DFT (PBEsol) run on tetragonal TaNbP2O10 (P4mm) finished: energy relative to the composition-weighted average of NbPO5 and TaPO5 in their P4/nmm forms = 1.355 meV atom⁻¹